DFT results

Compound, Symmetry, Theory, Formation energy [eV/atom], experiment
AgReO4, "I41/a, No. 88", r2SCAN, -1.4, "formation enthalpy -176 kcal/mol, or -1.27 eV/atom (298 K)"